Q: What does r2SCAN+rVV10 give for the band of the Si-Cl stretch of Cl bonded to Si (mixed with the symmetric Ru-Si stretch of Si bonded to Cl and three Ru; one mode per cell) at the reacting site before the step SiH2Cl* → SiH2* + Cl* (earlier: SiH2Cl2 dissociates at its bond to Cl) on clean Ru(0001) (1.0 nm² supercell) (remark: such values missed their lab check in r2SCAN+rVV10; two H had left the Si atom beforehand, which the equation doesn't show)?
A: The harmonic normal-mode frequency is 625 cm^-1 and the harmonic frequency ω of the deuterated analog (D for H) is 623 cm^-1.

Q: What does rev-vdW-DF2 give for SiH₃Cl* dissociating to SiH₂Cl* + H* on Ni/Si-terminated NiSi(111) at 1.9 acac/nm² (1.54 nm² cell, acac: acetylacetonate) (remark: this method missed its lab check on clean surfaces' barriers; getting through the layer probably has a higher barrier; the clean surface's cell may differ in width; the clean surface's value is doubtful; it binds differently on the clean surface)?
A: The coverage-induced shift of the transition-state energy from its clean-surface value, both relative to the gas phase is -0.20 eV.

Task: estimate the B3LYP-D4/C-PCM result for the second intermediate in the aqueous cleavage of the Si-O bond of Si(OH)2F-OH by HF2⁻ with NH4⁺ (3 further explicit waters, etchant at 1 mol/L, its parts already together, associative path; at this point: adduct).
Answer: r(Si–O_leaving) 1.828 Å

Q: What does PBEsol on HSE06 geometries give for lithium substituting for zinc paired with copper substituting for zinc (Li_Zn–Cu_Zn) in wurtzite ZnO (charge -1, spin 1/2, about Cs symmetry, nucleus: Cu with 4 O at 1.86 to 2.02 Å, part of the defect and with the most spin) (remark: not checked against measurements)?
A: The nuclear quadrupole coupling constant e²qQ/h of ⁶³Cu is -90.3 MHz.

Task: estimate the LC-ωPBE-D3(BJ)/SMD//B3LYP-D4 with no outer waters and a literature proton hydration energy result for the aqueous equilibrium [Zn(CH2N5)2(H2O)4] ⇌ [Zn(CH2N5)2(OH)(H2O)]⁻ + 2 H2O + H⁺ (ligand, in any protonation state: 5-aminotetrazolate) (remark: the same calculation in ωB97M-V/SMD missed its lab check; the method's mean absolute error on like measurements is 4.1 log units).
Answer: pKa value at 25 °C 5.2

Q: What does ωB97M-V/SMD//B3LYP-D4 with no outer waters give for the aqueous species Pd(C₃H₄N₂)₂(H₂O)₂²⁺ (square planar, singlet, ligand bound by 2 ring N, protonated at ring N ×2; ligand, in any protonation state: pyrazole)?
A: The net atomic charge of palladium from intrinsic atomic orbitals is 0.98 e, the mean intrinsic atomic orbital charge per pyrazole ligand is 0.32 e, the mean IAO partial charge on the H₂O ligands is 0.19 e and the maximum hydrogen IAO charge is 0.453 e.

Q: What does r2SCAN+rVV10 give for the etch step (*Ge)3GeCl + Cl2(g) → (*Ge)2GeCl2 + *GeCl (Cl2 breaking the Ge-Ge back bond) on hydrogen-terminated germanium (111) with one Ge-H bond per top-layer atom (1.25 nm² supercell) (remark: not checked against measurements)?
A: The ΔE_ads prior to reaction (< 0 when bound) is -0.27 eV.

Task: estimate the transition-state theory on ωB97M-V//r2SCAN+rVV10 result for the ligand transfer F* + SiHCl(CH3)2 → Cl* + SiHF(CH3)2, which hands Cl to a top In atom (originally bonded to 3 O and 3 F) on fluorinated bixbyite In2O3(111), with 3.4 F per nm² (1.78 nm² cell) (remark: r2SCAN+rVV10 missed its lab check on barriers; the reagent may bind far more strongly at the surface's O).
Answer: lg(k/s⁻¹) at 150 °C, reactant already adsorbed 2.6, lg(k/s⁻¹) at 250 °C, reactant already adsorbed 4.4 and lg(k/s⁻¹) at 350 °C, reactant already adsorbed 5.6

Task: estimate the r2SCAN+rVV10 result for polar orthorhombic (Pca21) HfO2 with Mg on 6.25% of the cation sites and compensating vacancies on 3.12% of the O sites ((111) film at -2% biaxial strain, one quasi-random Hf30Mg2O62 cell, uniform polarization reversal through the tetragonal structure) (remark: the tetragonal structure is distorted).
Answer: mean anion displacement relative to the cations 0.512 Å and effective charge of an anion over its travel -1.96 e

Task: estimate the DFT-r2SCAN result for an O atom (bonded to 3 In; 2.54 Å from the defect) at an O vacancy with one H 2.5 Å away (charge -1; as H on metal; the missing O was bonded to 4 In; the metals nearest to the vacant site are In at 1.9 Å, In at 2.0 Å, In at 2.0 Å, In at 2.4 Å and In at 3.7 Å) in amorphous In-Ga-Zn-O (In:Ga:Zn = 4:1:1) (remark: not checked against measurements; a learned potential made the glass; the structure isn't a minimum in HSE06; it may ionize in a larger cell; metals trap two of the electrons, and in HSE06 such forms are almost never as stable as charge +1; includes a lasting rearrangement of the glass; without the cell's charged background, about 0.2 eV higher per unit of positive charge; with the core hole its sign may differ).
Answer: O 1s BE shift (initial state only) vs. mean O BE of the defect-free film -0.19 eV and initial-state O 1s core-level shift (CLS) from the same atom's binding energy in the pristine structure 0.27 eV

Task: estimate the r2SCAN with half a core hole result for an O atom (neighbours Zn at 1.90 Å (which has 4 O), Zn at 2.02 Å (4 O), In at 2.11 Å (6 O), In at 2.20 Å (6 O)) in amorphous In-Ga-Zn-O (In:Ga:Zn = 1:1:2) (pristine structure from quench run 7, 1 eV line broadening, absolute energy scale set by the measured peak of ZnO) (remark: such values missed their lab check; a learned potential made the glass).
Answer: oxygen K-edge XAS onset (0.25 Mb cross-section threshold) 532.07 eV, centroid energy of the O K-edge absorption spectrum between 528 and 548 eV 538.81 eV, O K-edge XAS peak position (1st of 2 peaks) 534.5 eV and position of the 2nd of 2 oxygen K-edge absorption peaks 538.4 eV

Task: estimate the HISS result for C on Si's site next to C on Si's site in β-Si3N4 [P63/m] (net spin 1 μB at charge +1 and 0 μB at charge 0, in a metastable form at charge +1) (remark: the pair isn't bound at some charges; this method missed its lab check).
Answer: (0/+) defect level above the top of the valence band 1.25 eV and (0/+) defect level below the bottom of the conduction band 5.38 eV

Task: estimate the DFT-r2SCAN result for CaO [Fm-3m] (in tension along [100], other stresses relaxed).
Answer: transverse strain along [010] at 1% tensile strain -0.2 %, transverse strain along [010] at 2.5% tensile strain -0.5 %, transverse strain along [010] at 5% tensile strain -0.9 % and transverse strain along [010] at 7.5% tensile strain -1.3 %

Q: What does r2SCAN ΔSCF on r2SCAN+rVV10 geometries give for a Si atom (in SiH3; bonded to 3 H, and to 4 Cu of the surface; one of 2 alike) of reacted Si2H6 (split into 2 × SiH3 (on Cu)) on clean Cu(100) (adsorbed at a surface density of 0.99 × 10¹⁴ per cm²) (remark: not checked against measurements; other products may be lower)?
A: The Si 2p3/2 CLS (reference: Si bonded to 3 H and Si in Si₂H₆ gas, adsorbate-free surface WF added) is -2.02 eV, the Si 2p3/2 BE shift due to initial-state effects (reference: Si attached to 3 H and one other Si in an isolated Si₂H₆ molecule, after addition of the work function of the surface without adsorbate) is 1.11 eV and the final-state part of ΔBE(Si 2p3/2) vs. Si bonded to 3 H and Si in Si₂H₆(g) (work function Φ of the adsorbate-free surface added) is -3.13 eV.

Q: What does LAK on r2SCAN geometries give for an In atom (with a share of the trapped electrons; neighbours O at 2.08, 2.16, 2.24 and 2.35 Å; nearest metal Ga at 2.70 Å; 2.13 Å from the defect) at an O vacancy with one H 3.8 Å away (charge -1; as H on metal; the missing O was bonded to 3 Ga; the metals nearest to the vacant site are Ga at 1.4 Å, In at 2.1 Å, Zn at 2.4 Å, Ga at 3.3 Å and Ga at 3.4 Å) in amorphous In-Ga-Zn-O (In:Ga:Zn = 1:3:2) (remark: such values missed their lab check, which had only other elements; a learned potential made the glass; metals trap two of the electrons, and in HSE06 such forms are almost never as stable as charge +1)?
A: The nuclear quadrupole interaction constant C_Q(¹¹⁵In) is -270 MHz and the electric-field-gradient (EFG) asymmetry η is 0.31.

Task: estimate the DFT-HSE06 result for an interstitial hydrogen atom paired with the germanium vacancy (Hᵢ–V_Ge) in hexagonal GeO₂ (charge 0, spin 1/2, about C1 symmetry, nucleus: Ge with 4 O at 1.73 to 1.78 Å, 1.78 Å from the atom with the most spin) (remark: the isotropic part lacks core polarization).
Answer: ⁷³Ge principal hyperfine coupling constant of smallest magnitude 23.7 MHz, intermediate-magnitude principal value of the ⁷³Ge hyperfine tensor 24.3 MHz and ⁷³Ge principal hyperfine coupling constant (largest in magnitude) 25.4 MHz

Q: What does DFT-r2SCAN give for cleavage on the (110) plane of ZnTe [F-43m] (cut between atomic planes 2.16 Å apart, with Zn and Te outermost on both sides)?
A: The unrelaxed separation energy at an opening displacement of 0.15 Å is 0.039 J/m², the unrelaxed separation energy at an opening displacement of 0.3 Å is 0.130 J/m², the unrelaxed separation energy at an opening displacement of 0.45 Å is 0.250 J/m², the unrelaxed separation energy at an opening displacement of 0.6 Å is 0.380 J/m², the unrelaxed separation energy at an opening displacement of 0.8 Å is 0.550 J/m² and the unrelaxed separation energy at an opening displacement of 1.05 Å is 0.737 J/m².

Task: estimate the DFT-PBEsol result for the band of the bend of NH bonded to three Al (mixed with the Mo-O stretch of O bonded to Mo; the highest in wavenumber of 3 such; one mode per cell) at the reacting site after the step O-H* + MoO2Cl2 → O-MoO2Cl* + HCl on (101̄0) face of AlN whose topmost Al atoms each carry one OH and whose topmost N atoms each carry one H (0.9 nm² supercell) (remark: not checked against measurements; the product may have lower forms).
Answer: IIR per cell (E ⊥ surface) 6.8 km/mol

Q: What does DFT-r2SCAN give for strontium and germanium co-doped zinc blende GaN, 4.17 at.% Sr and 4.17 at.% Ge on the cation sublattice (0 GPa, Ga₄₄Sr₂Ge₂N₄₈ quasirandom supercell, single configuration) (remark: the same calculation in HSE06 missed its lab check)?
A: The theoretical E_gap (counting any defect levels) is 1.27 eV.

Task: estimate the PBEsol ΔSCF on r2SCAN+rVV10 geometries result for a Si atom (bonded to 2 N and 2 C) of intact adsorbed SiMe2(NMe2)2 on fluorinated monoclinic HfO2(001), with 7.6 bridging F per nm² (coverage 0.95 per nm²) (remark: its lab check passed, but had no case like this; one of several forms of this termination; the surface is metastable, as it has a lower form).
Answer: Si 2p3/2 binding energy (referenced to the vacuum level of the adsorbate-free surface, calibrated to one measured line) 106.60 eV

Q: What does DFT-r2SCAN give for interstitial Cu at the Σ7 (21-30) twin boundary in WC-type TaN (A = 0.90 nm² per solute) (remark: not checked against measurements; it's nearly two separate defects in one place; the fracture surfaces are metastable; the cut leaves faces that lie above the crystal's plain ones)?
A: The Rice-Wang change in work of separation per solute atom, solute at its most stable site on either fracture surface (negative if embrittling) is -1.83 eV, the change in the Griffith work of interfacial separation due to the solute (most stable site on either fracture surface) is -0.33 J/m² and the FS segregation energy of the solute from an interstitial site in bulk TaN, minimum-energy site on either fracture surface (negative = bound) is -8.04 eV.

Task: estimate the rev-vdW-DF2 on r2SCAN+rVV10 geometries result for the reaction La-O + H2 → La-H + H-O of one molecule with one La-O bond in amorphous La2O3 (lowest found in a search over such bonds) (remark: the same calculation in r2SCAN+rVV10 missed its lab check on reaction energies; a learned potential made the glass; the search is unsure in glasses with a metal; the attacked bond doesn't fully break).
Answer: ΔrE relative to the infinitely separated molecule and glass, negative if exoergic -0.68 eV

Task: estimate the r2SCAN+rVV10//rev-vdW-DF2 result for the reaction Al(N(CH₃)₂)2F* → Al(N(CH₃)₂)2* + F* on Al-terminated D023-ZrAl₃(110) (remark: this method puts whole depositions too far uphill).
Answer: reaction energy E_rxn, non-interacting separate adsorbates 0.39 eV

Task: estimate the r2SCAN+rVV10 result for the ligand transfer F* + B(CH3)3 → CH3* + BF(CH3)2, which hands CH3 to a top Zn atom (originally bonded to 5 F) on (110) facet of ZnF₂ (surface unit cell of 1.65 nm²) (remark: this method missed its lab check on barriers).
Answer: activation energy Ea, referenced to the adsorbed state 1.06 eV, transition-state energy relative to the separated reactants 0.19 eV, backward barrier from the adsorbed product state 0.41 eV and overall activation barrier including product desorption (maximum energy increase from any state to a subsequent one) 1.50 eV

Q: What does rev-vdW-DF2 give for the band of the O-H stretch of OH bonded to Si (one mode per cell) at the reacting site before the step O-SiMe3* + HfCl4 → O-HfCl3* + SiMe3Cl (earlier: SiMe3(NMe2) binds at O-H and loses NMe2 as HNMe2) on α-cristobalite SiO₂(101) surface with 4.9 single silanol groups per nm² (1.6 nm² supercell)?
A: The mean bond distance of the stretching bonds is 0.974 Å.

Q: What does r2SCAN+rVV10 on rescaled r2SCAN geometries give for Cl at a vacancy trap on the B sublattice of TiB₂ [P6/mmm] (Cl adjacent to 3 B and 6 Ti, including the cost of creating the B vacancy, relative to gas-phase Cl₂ and pure boron) (remark: not checked against measurements)?
A: The E_sol (no ZPE) is 8.68 eV and the impurity solution energy after r2SCAN zero-point correction is 8.71 eV.

Task: estimate the DFT-r2SCAN result for a free-standing (100) slab, 0.22 nm thick, of TaC [Fm3̄m] (1-atomic-layer slab) (remark: magnetic here, unlike the bulk, perhaps spuriously).
Answer: g(EF), electronic density of states per atom at the Fermi level 0.361 states/(eV atom)

Q: What does r2SCAN with a full core hole give for an O atom (neighbours Ga at 2.03 Å (which has 5 O), In at 2.08 Å (4 O), In at 2.14 Å (6 O); 2.39 Å from the defect) at an O vacancy (charge +2; the missing O was bonded to 4 In; nearest metals In at 2.2 Å, In at 2.4 Å, In at 2.6 Å, In at 2.7 Å and In at 3.5 Å) in amorphous In-Ga mixed oxide with a molar In-to-Ga ratio of 2:1 (remark: such values missed their lab check; a learned potential made the glass)?
A: The O K-edge absorption onset shift relative to the same atom without the defect is -0.51 eV and the O K-edge absorption centroid shift relative to the same atom without the defect is -0.32 eV.

Task: estimate the PBEsol ΔSCF on r2SCAN+rVV10 geometries result for a C atom (in a molecule with no bond to the surface; bonded to 2 H, O and C) of intact adsorbed SiMe3(OEt) on Si(100)-(2×1), with one OH and one H on each dimer, and every OH on the same side of the row (coverage 0.85 per nm²) (remark: not checked against measurements; the surface is metastable, as it has a lower form).
Answer: core-level C 1s binding-energy shift (relative to C bonded to 2 H, O and C in gaseous SiMe3(OEt)) -0.30 eV

Q: What does DFT-PBEsol give for the band of the symmetric N-C stretch of CH3 bonded to N (one mode per cell) at the reacting site before the step O-H* + O-SiMe2(NMe2)* → (O)2SiMe2* + HNMe2 (earlier: SiMe2(NMe2)2 binds at O-H and loses NMe2 as HNMe2) on a-InGaZnO₄ surface at a coverage of 6.9 OH/nm² (1.2 nm² supercell) (remark: not checked against measurements; one small patch, and a learned potential made the glass; rough, from few k-points)?
A: The IR intensity per cell summed over both in-plane directions is 64 km/mol.

Q: What does HSE06 + transition-state theory with a kT/h prefactor give for an O vacancy near the interface of SiO₂ on the (0001) and (000-1) faces of 4H-SiC (1.2 Å into the amorphous SiO2 from interface 2, the C face, (000-1), of 4H-SiC against SiO2, total charge 0, reaction: among the atoms of Si-Si + H2, a step that breaks H-H and forms Si-H and Si-H) (remark: one path at one site in one model; a more direct path may be much lower; not checked against measurements)?
A: The log10(kf/s⁻¹) with zero-point energy correction at 125 °C is 1.8, the log10(kf/s⁻¹) with zero-point energy correction at 400 °C is 6.6, the log10 of the reverse-reaction rate per second with zero-point vibrational energy correction, 125 °C is -21.9 and the log10 of the reverse-reaction rate per second with zero-point vibrational energy correction, 400 °C is -7.4.

Task: estimate the DFT-r2SCAN result for an O atom (neighbours Zn at 1.96 Å (which has 4 O), In at 2.11 Å (5 O), In at 2.23 Å (6 O), In at 2.46 Å (5 O); 2.14 Å from the defect) at an O vacancy (charge +2; the missing O was bonded to 2 In and 1 Ga; nearest metals In at 1.7 Å, Ga at 2.1 Å, In at 2.5 Å, Ga at 2.8 Å and Zn at 3.0 Å) in amorphous In-Ga-Zn-O (In:Ga:Zn = 2:3:1) (remark: not checked against measurements; a learned potential made the glass; includes a lasting rearrangement of the glass; without the cell's charged background, about 0.2 eV higher per unit of positive charge; with the core hole its sign may differ).
Answer: O 1s BE shift (initial state only) vs. mean O BE of the defect-free film 1.03 eV and initial-state O 1s core-level shift (CLS) from the same atom's binding energy in the pristine structure 1.40 eV